Calculated properties

CaRh2Ge2 in I4/mmm was studied in PBEsol+DMFT, where its calculated Eg equals 0.00 eV.

WP4 in C2/m was studied in HSE06, where its calculated Eg equals 0.00 eV.

MgCd5Te6 in P3m1 was studied in HSE06, where its calculated Eg equals 1.73 eV.

Within HSE06, TaRu3B in Pm-3m is found to have a calculated Eg of 0.00 eV.

Within WC, ZnGaAlSe3Te in P1 is found to have a calculated Eg of 1.55 eV.

NbMoCr2C2 in P4mm was studied in rVV10, where its calculated Eg equals 0.00 eV.

SrMgZn2 in R-3m (cell parameters taken from SrMgCu2) was studied in HISS, where its calculated Eg equals 0.00 eV.

Measurements on unstrained Pt0.5Ni0.5 (alloy, disordered fcc, Fm-3m) find a band gap of 0 eV (a metal, no gap). Within PBEsol, PtNi in R-3m (cell parameters taken from CuNi) is found to have a calculated Eg of 0.00 eV.